Computed values

Calculations on CH2CHCH2O/Ru(0001) with RPBE//rev-vdW-DF2 (remark: the same calculation in rev-vdW-DF2 missed its lab check) yield a formation energy E_f with respect to gaseous CH4, H2O and H2 of 3.69 eV.

Calculations on NH2 adsorbed on Rh(111) precovered with 7.9 NH per nm² (1.01 nm² cell) with r2SCAN+rVV10//rev-vdW-DF2 (remark: the same calculation in rev-vdW-DF2 missed its lab check on clean surfaces; the layer rearranges into a higher form than its reference, and a lower one may exist; the slab's lower magnetic state isn't used) yield a reaction energy of formation from gaseous NH3 and gaseous H2 of 0.42 eV and a ΔΔE_ads vs. clean surface (positive = weaker binding) of 0.99 eV.

Calculations on fluorine substituting for oxygen in amorphous gallium zinc oxide with Ga:Zn = 1:2 (former O site (4 × Zn, originally 1.95, 1.97, 2.00, 2.02 Å), EF at CB edge, vs. 1/2 F2 and 1/2 O2) with HISS (remark: a learned potential made the glass; not checked against measurements; one site in one model; includes a lasting rearrangement of the glass) yield a formation energy at charge -1 of 0.71 eV.

With r2SCAN+rVV10//rev-vdW-DF2, we obtain for cyclic CCHCHCHCH adsorbed on Si-terminated Mo5Si3(110) (remark: the same calculation in rev-vdW-DF2 missed its lab check) a reaction energy of formation from gaseous CH4 and gaseous H2 of 6.08 eV.

Calculations on O/Ir(111) (EtCp precoverage 1.2 nm⁻²) (slab cell with a surface area of 1.61 nm²) with rev-vdW-DF2 (remark: this method missed its lab check on clean surfaces) yield a reaction energy of formation from gaseous H2O and gaseous H2 of 0.46 eV.

Calculations on the Mo(110) surface with adsorbed Mo(N(CH3)2) with rev-vdW-DF2 (remark: this method missed its lab check) yield a formation energy ΔEf with respect to solid molybdenum and gaseous CH4, NH3 and H2 of 1.78 eV.

With DD-PBE0, we obtain for nitrogen substituting for oxygen in amorphous InGaZnO4 with a low density of 4.75 g/cm³ (O site with Ga, Zn and In neighbors at 1.83, 2.00 and 2.06 Å in the pristine host, Fermi level at the CBM, relative to ½N2 and ½O2) (remark: a learned potential made the glass; not checked against measurements, and a related check on crystals missed; a single hole may be bound too weakly; one site in one model) a formation energy at charge 0 of 4.40 eV.

Calculations on BHN(C(CH3)(NCH(CH3)2))(CH(CH3)2) adsorbed on the Co(0001) surface with r2SCAN+rVV10//rev-vdW-DF2 (remark: the same calculation in rev-vdW-DF2 missed its lab check; its magnetic state may differ from rev-vdW-DF2's) yield a formation energy relative to BH3(g), NH3(g), CH4(g) and H2(g) of 4.21 eV.

With DFT-r2SCAN, we obtain for nitrogen substituting for oxygen in amorphous indium gallium zinc oxide (In:Ga:Zn = 5:1:6) (O site with Ga, Zn and In neighbors at 1.82, 1.85 and 2.06 Å in the pristine host, Fermi level at the CBM, relative to ½N2 and ½O2) (remark: a learned potential made the glass; not checked against measurements, and a related check on crystals missed; one site in one model) a formation energy at charge +1 of 4.71 eV and a formation energy at charge -1 of 4.17 eV.

Calculations on interstitial H near the interfaces of the Si(110)/SiO2/HfO2 stack (2.3 Å into the amorphous HfO2 from interface 3, the second interface of SiO2 with HfO2, bonded to 1 O at charge +1, bonded to 3 Hf at charge -1, Fermi level at the VBM of Si, against H2 molecules) with DFT-r2SCAN (remark: one site in one model; not checked against measurements) yield a formation energy of the defect with charge q = 0 of 2.22 eV and a formation energy of the defect with charge q = -1 of 1.54 eV.

Calculations on interstitial O2 in amorphous In-Ga-O (In:Ga = 2:1) (void-adjacent site where it sits as triplet O2 in charge state 0, neither O bonded to a metal, EF at the CBM, relative to O2 gas) with DFT-r2SCAN (remark: a learned potential made the glass; not checked against measurements, and a related check on crystals missed; without dispersion; one site in one model) yield a formation energy at charge 0 of 0.60 eV and a formation energy at charge -1 of 0.38 eV.

With r2SCAN+rVV10//rev-vdW-DF2, we obtain for SiC* on Al-terminated θ-CuAl2(001) (remark: the same calculation in rev-vdW-DF2 missed its lab check) a formation energy E_f with respect to gaseous CH4, SiH4 and H2 of 2.23 eV.

With DFT-r2SCAN, we obtain for an interstitial O2 molecule in amorphous In-Ga-Zn oxide (In:Ga:Zn = 2:3:1) (mean over sites beside voids, Fermi level at the conduction band minimum, against O2 gas) (remark: a learned potential made the glass; not checked against measurements, and a related check on crystals missed; without dispersion) a formation energy at charge 0 of 0.60 eV, a formation energy at charge -1 of 0.25 eV and a formation energy at charge -2 of -0.27 eV.

With rev-vdW-DF2, we obtain for atomic H adsorbed on Si-terminated tetragonal MoSi2(112) precovered with 7.3 H per nm² (1.24 nm² cell) (remark: this method missed its lab check on clean surfaces) an E_form (ref. H2(g)) of -0.28 eV and a ΔΔE_ads vs. clean surface (positive = weaker binding) of 0.24 eV.

With HISS, we obtain for oxygen interstitial defect in a-In-Zn-O, In/Zn = 2/1 (at a site where it rests at charge 0 as a peroxide ion, with O bonded to In at 2.21 Å, In at 2.27 Å, In at 2.27 Å, and O bonded to In at 2.09 Å, In at 2.36 Å, In at 2.64 Å, Fermi level at the conduction band minimum, against ½O2) (remark: a learned potential made the glass; not checked against measurements, and a related check on crystals missed; one site in one model) a formation energy at charge 0 of 0.82 eV and a formation energy at charge -2 of -1.40 eV.

Calculations on CH adsorbed on Si/Ti-terminated Ti5Si3(0001) with r2SCAN+rVV10//rev-vdW-DF2 (remark: the same calculation in rev-vdW-DF2 missed its lab check; run without spin, with rev-vdW-DF2's change with spin added; the program warned about an electronic state) yield a reaction energy of formation from gaseous CH4 and gaseous H2 of 0.34 eV.